First-principles data

- ScAl (Pm-3m), Zr on Sc's site, rich limits set by the pure elements or spontaneous vacancies, ignoring other compounds: RPBE on r²SCAN geometries (remark: not checked against measurements) solution energy of Zr under Sc-rich conditions, relative to bulk Zr 0.22 eV, solution energy of Zr under Al-rich conditions, relative to bulk Zr -0.64 eV
- CH₃CHC* → CH₂CHC* + H*, Al/Cu-terminated θ-CuAl₂(101): r²SCAN+rVV10//rev-vdW-DF2 (remark: not checked against measurements) reaction energy E_rxn, non-interacting separate adsorbates 0.06 eV
- magnesium oxide (MgO) (Fm3̄m), Mg-site Cd, charge +1, spin 1/2, about D2h symmetry, nucleus: O with 5 Mg at 2.12 to 2.16 Å and 1 Cd at 2.14 Å, with the most spin, mean of 2 alike: HSE Np↑ − Np↓ in the atom's PAW sphere 0.196 electrons
- the reaction Ir(MeCp)(chd)* → Ir(cyclo[CH2CHCHCHCHCH])(MeCp)* + H* on Ir(111) precovered with 5.6 CO per nm², 1.61 nm² cell, chd: 1,3-cyclohexadiene: optB88-vdW//rev-vdW-DF2 (remark: the same calculation in rev-vdW-DF2 missed its lab check on clean surfaces' barriers; any barrier to entering the layer is left out) apparent activation energy relative to the gas-phase reactant -1.08 eV
- 2H-phase MoTe₂ (P63/mmc) with 6.25% substitution of Sb for Te (dopant density 1.6×10²¹ cm⁻³), layered bulk, neutral dopants in a periodic supercell, undoped r2SCAN+rVV10 lattice parameters, without SOC: TASK on r²SCAN+rVV10 geometries (remark: not checked against measurements) hole Fermi energy Ev − EF of the undoped host at equal hole density in the rigid-band approximation 0.224 eV, rigid-band DOS at EF of the host at the same p-type carrier concentration 1.6e+22 per eV per cm³
- rhodium silicide (RhSi) (Pnma), carbon trapped by the rhodium vacancy, C adjacent to 4 Si and 1 Rh, with off-site displacement of host Si: r²SCAN C vibrational energy ħω (lowest of three modes, frozen host lattice) 57 meV, intermediate ħω of the three localized C modes in a rigid host lattice 81 meV, ħω_max of the three C modes (fixed host) 99 meV
- the product complex of the gas-phase ligand exchange PtF6 + SiCl4 → PtClF5 + SiCl3F, triplet: PBE0-D3(BJ)//ωB97X-D3(BJ) (remark: not checked against measurements; strong spin-orbit coupling is left out) relative enthalpy ΔH at 298 K (isolated reactants taken as zero) -148.8 kJ/mol
- alpha-alumina, Cu–C defect pair (Cuᵢ–C_O), charge +1, spin 1, about C1 symmetry, nucleus: Al with 5 O at 1.83 to 2.03 Å and 1 C at 2.11 Å, 2.11 Å from the atom with the most spin: DD-PBE0 on HSE06 geometries (remark: the isotropic part lacks core polarization) a_iso(²⁷Al) 43.2 MHz, ²⁷Al anisotropic hyperfine constant b (A∥ = a + 2b) 5.70 MHz
- β-silicon nitride, Si–Al defect pair (Si_N–Al_Si), ground-state structure at each charge state q: HSE (remark: the pair may not be bound; not checked against measurements) relaxation volume ΔV_rel of the 0 charge state 19.0 Å³, dE_f/dε for biaxial strain in the (001) plane, tension positive, q = 0 -710 meV/%, strain sensitivity of the defect formation energy under [100] uniaxial tensile stress, signed minimum over orientations (q = 0) -234 meV/%, maximum ∂E_form/∂ε over orientations, uniaxial tension along [100] with lateral relaxation, charge state 0 -176 meV/%
- (0001) surface of α-quartz SiO₂ with 9.7 geminal silanols per nm², after 9.7 OH/nm² have been substituted by Cl, one impact of a neutral 25 eV Ar atom, perpendicular incidence, target point 0.1 Å from the highest Si, line 1.31 Å from Cl lying 1.5 Å above the top and 0.10 Å from Si lying at the top, substrate at 0 K: r²SCAN molecular dynamics (remark: one trajectory, not a mean) maximum depth d_max of Ar below the topmost host atom (negative above it) -1.49 Å, distance of closest approach between the projectile and any Cl atom 1.90 Å, distance of closest approach between the projectile and any O atom 2.27 Å, distance of closest approach between the projectile and any Si atom 1.93 Å, max. recoil KE of any Si slab atom 1.98 eV, max. recoil KE of any O slab atom 0.59 eV
- Fe monomer on bare GaN(101̄0): r²SCAN+rVV10 (remark: this method missed its lab check on metal adatoms; a lower site may have been missed; one such structure, met by chance) adsorption energy vs. the gas-phase atom in the incorporated or restructured geometry -3.817 eV
- MoCp2Cl2 adsorbed on Mo(110) precovered with 9.1 NH per nm², 1.75 nm² of surface per periodic cell: optB88-vdW//rev-vdW-DF2 (remark: the same calculation in rev-vdW-DF2 missed its lab check on clean surfaces; the layer rearranges into a higher form than its reference, and a lower one may exist; an adsorbed state may be short-lived; the layer has a lower arrangement that the search missed) chemisorption or physisorption energy (negative if bound) -1.66 eV